Simulation summary

At the transition-state theory on r2SCAN+rVV10 level, bis(cyclopentadienyl)dihydridomolybdenum adsorbed on amorphous HfO2 with 6.7 OH per nm² (1.19 nm² cell) (remark: not checked against measurements; one patch of a glass that a learned potential made) shows an Arrhenius parameter E_a of molecular desorption at 250 °C of 1.24 eV, a log10 of the prefactor of molecular desorption in s⁻¹ at 250 °C of 17.5, a log10(k_des/s⁻¹) for molecular desorption at 150 °C of 2.7, a log10(k_des/s⁻¹) for molecular desorption at 250 °C of 5.5, a log10(k_des/s⁻¹) for molecular desorption at 350 °C of 7.4 and a log10(k_des/s⁻¹) for molecular desorption at 450 °C of 8.8.